Simulation summary

Ba2TaAg3P4 (P42/nnm) by r²SCAN → formation energy from the elements -0.8 eV atom⁻¹
Eu2SiO4 (C2/m) by r2SCAN+rVV10 → formation energy from the elements -3.3 eV atom⁻¹
rocksalt RbF by PBE0 → formation energy from the elements -2.7 eV atom⁻¹ [measured: formation enthalpy = -557.7 kJ/mol (298 K)]
LiRh2NbO6 (C2/m) by r²SCAN → formation energy from the elements -1.7 eV atom⁻¹